Formula	Space group	System	Theory	Remark	Isotropic ¹⁷⁵Lu hyperfine coupling a [MHz]	Axial ¹⁷⁵Lu hyperfine coupling b (A∥ = a + 2b) [MHz]
monoclinic HfO₂	P2₁/c	Lu replacing Hf next to Sn replacing Hf, charge +1, spin 1, about C1 symmetry, nucleus: Lu with 7 O at 2.19 to 2.38 Å, part of the defect, 2.23 Å from the atom with the most spin	DD-PBE0 on HSE06 geometries	the isotropic part lacks core polarization	5.59	7.04